Calculated properties

Crystal, Space group, Method, Refractive index n (λ → ∞), Clamped-ion dielectric permittivity ε(∞), 589 nm refractive index, Double refraction at long wavelengths, Birefringence at 589 nm, Photon energy hν at the 1 per micron onset of direct absorption [eV]
LaCmS3, Pnma, r2SCAN shifted to the HSE06 gap, 2.67, 7.11, 2.91, 0.041, 0.048, 2.36